Computed values

ordered Ga0.25Sc0.5Al0.25N in Pm; optB88-vdW (remark: doubtful: it includes the strain energy of another functional's geometry); energy of mixing from GaAl3N4 and GaSc3N4 in the Pm structure: 62.66 meV/atom